Simulation summary

| formula | space group | case | method | remark | result |
|---|---|---|---|---|---|
| TiNiP | Pnma | - | SOGGA11 | - | mean density of states in a window of roughly ±0.4 eV centred on EF 0.687 states/eV per atom |
| Mn5Nb4Ta | No. 123 | (101) facet, 5.9 Å thick layer | HSE06 | doubtful: it includes the strain energy of another functional's geometry | surface energy 3.63 J/m^2 |
| Ti5Ir3 | P4/mmm | Mo substituting for Ti (site 3 of 3), 1 in 20 | OFR2 | - | mean density of states in a window of roughly ±0.4 eV centred on EF 0.798 states/eV per atom |
| Mg2CdSe3 | Cc | As substituting for Se (site 3 of 3), 16.7% As | HSE06 | doubtful | calculated width of the largest electronic gap close to EF 0.926 eV; total spin magnetic moment of the cell 1 Bohr magnetons; maximum site-projected spin moment 0.458 Bohr magnetons |
| CrV5 | No. 194 | - | PBEsol | - | mean density of states in a window of roughly ±0.4 eV centred on EF 0.723 states/eV per atom |
| AuBa2 | No. 141 | zinc at the gold position, 1 out of 8 | HSE06 | - | ΔE_sub 1.54 eV |
| Ni6TaZn | No. 123 | niobium at the tantalum position, 1 out of 4 | r2SCAN+rVV10 | doubtful: it includes the strain energy of another functional's geometry | ΔE_sub 0.29 eV |
| FeNi5Pd2 | No. 139 | (100) facet, 7.3 Å thick layer | HSE06 | - | calculated energy gap 0.00 eV |
| CIn2Ni6 | No. 123 | neutral nitrogen in an interstitial position, 36-atom cell, chemical potentials of the pure elements | vdW-DF-cx | doubtful: it includes the strain energy of another functional's geometry | formation energy 1.93 eV |
| BiCaO3 | No. 146 | sodium at the calcium position (site 2 of 2), Na doping level: 12.5% | PBEsol+D3(BJ) | - | total spin magnetic moment of the cell 0.976 Bohr magnetons; maximum site-projected spin moment 0.060 Bohr magnetons |
| FePTe | P21/c | - | r2SCAN | - | shortest interatomic distance d_min 2.213 Å |
| Al3Ti | No. 139 | niobium at the aluminum position (site 3 of 5), Nb doping level: 4.17% | SCAN | - | mean density of states in a window of roughly ±0.4 eV centred on EF 0.403 states/eV per atom |